We ran DFT (PBEsol) on NbRuIrCo (Pmmm) and found that its transverse speed of sound in a polycrystal is 3.429 km/s and its elastic Debye temperature is 476.9 K. When ruthenium diphosphide (RuP2) (Pnnm) (on the lattice of FeP2) is calculated with DFT (r2SCAN), the transverse speed of sound in a polycrystal is 5.194 km/s and the elastic Debye temperature is 741.2 K. When ordered Mg0.75Zn0.25O (Cmmm) is calculated with DFT (PBEsol), the transverse speed of sound in a polycrystal is 4.876 km/s and the elastic Debye temperature is 761.5 K. When ordered Ta0.25Nb0.75P (Cc) (Cc order with 50% unlike pairs) is calculated with PET-OMat-S (machine-learned potential), the transverse speed of sound in a polycrystal is 3.824 km/s and the elastic Debye temperature is 501.0 K. We ran PET-OMat-S (machine-learned potential) on Zn4Te2SSe (P1) and found that its transverse speed of sound in a polycrystal is 2.193 km/s and its elastic Debye temperature is 247.2 K. When ordered Sn0.5Ge0.25Si0.25O2 (P1) is calculated with SevenNet-l3i5 (machine-learned potential), the transverse speed of sound in a polycrystal is 4.190 km/s and the elastic Debye temperature is 630.2 K. When GaB2N2P (P3m1) is calculated with DFT (PBEsol), the transverse speed of sound in a polycrystal is 5.368 km/s and the elastic Debye temperature is 832.8 K. We ran PET-MAD-S 1.6 (machine-learned potential) on ordered Sc0.5Ga0.25Al0.25N (I4/mmm) and found that its transverse speed of sound in a polycrystal is 5.709 km/s and its elastic Debye temperature is 865.3 K. We ran DFT (PBEsol) on Al4P2AsSb (Cm) and found that its transverse speed of sound in a polycrystal is 3.430 km/s and its elastic Debye temperature is 399.9 K. When YNbO4 (Cmmm) is calculated with DFT (PBE), the transverse speed of sound in a polycrystal is 3.880 km/s and the elastic Debye temperature is 542.5 K. When ordered Ta0.5Nb0.5N (Imm2) is calculated with DFT (PBEsol), the transverse speed of sound in a polycrystal is 4.700 km/s and the elastic Debye temperature is 702.2 K. When B3PAsSb (P3m1) is calculated with DFT (PBE), the transverse speed of sound in a polycrystal is 4.766 km/s and the elastic Debye temperature is 637.0 K.